Computed values

formula & space group & method & remark & formation energy [eV/atom] \\
\hline
HfTa$_2$Nb$_3$C$_6$ & P4mm, tetragonal & SCAN+rVV10 & doubtful: it includes the strain energy of another functional's geometry & -0.73 \\
Ca$_6$Se$_3$TeS$_2$ & C2/m, monoclinic & PBEsol & - & -2.01 \\
HfAsP & P4/nmm, tetragonal & PET-OMat-S (machine-learned potential) & - & -0.83 \\
Ti$_6$GaN & R-3, rhombohedral & r2SCAN & - & -0.68 \\